Calculated properties

an extra N atom in amorphous Ti42Si8N50, mean over cells, at the highest saddle of the easiest endless path; r2SCAN (remark: a learned potential made the glass); distance from N to the nearest host atom 1.74 Å; coordination number of N 3.3
excess nitrogen atom in a-Ta4N5, mean of the values at each cell's most stable position; r2SCAN (remark: a most stable site has a host atom moved to another place, and a lower one may have been missed; a learned potential made the glass); distance from N to the nearest host atom 2.02 Å; coordination number of N 4.7
an extra N atom in amorphous TaN, mean over cells, at the most stable site; r2SCAN (remark: a most stable site has a host atom moved to another place, and a lower one may have been missed; a learned potential made the glass); distance from N to the nearest host atom 2.09 Å; coordination number of N 5.3